First-principles data

When wurtzite GaN with 16.7% Mg and 16.7% Hf on the cation sublattice ((0001) film, biaxial strain ε = 0%, one quasi-random cation arrangement in a Ga32Mg8Hf8N48 cell) is calculated with DFT (r2SCAN) (remark: not checked against measurements), the static dielectric constant in the c-plane, strain-clamped is 10.22 and the low-frequency dielectric constant for E ∥ c, clamped cell is 12.34.
We ran r²SCAN+rVV10 on Mg-doped wurtzite ZnS with Mg on 41.7% of cation sites (zero pressure, one Zn28Mg20S48 SQS) (remark: not checked against measurements) and found that its static dielectric constant in the c-plane, strain-clamped is 7.37, its low-frequency dielectric constant for E ∥ c, clamped cell is 7.82, its high-frequency dielectric constant perpendicular to the c axis is 4.66 and its ε∞,∥ is 4.75.
We ran DFT (PBEsol) on wurtzite Zn0.67Mg0.33O with 4.17% of the anions replaced by Se (zero pressure, one Zn32Mg16O46Se2 SQS) (remark: not checked against measurements) and found that its static dielectric constant in the c-plane, strain-clamped is 8.37 and its low-frequency dielectric constant for E ∥ c, clamped cell is 9.61.
We ran DFT-LDA on wurtzite ZnO with Li on 8.33% of the cation sites and Y on 8.33% of the cation sites (stress-free, one quasi-random Zn40Li4Y4O48 cell) (remark: not checked against measurements) and found that its static dielectric constant in the c-plane, strain-clamped is 9.51 and its low-frequency dielectric constant for E ∥ c, clamped cell is 11.83.
We ran r²SCAN+rVV10 on Ga-substituted wurtzite Zn0.67Mg0.33O (cation-site fraction 8.33%) with compensating cation vacancies (cation-site fraction 4.17%) (zero pressure, one Zn26Mg16Ga4O48 SQS) (remark: not checked against measurements) and found that its static dielectric constant in the c-plane, strain-clamped is 7.40 and its low-frequency dielectric constant for E ∥ c, clamped cell is 9.17.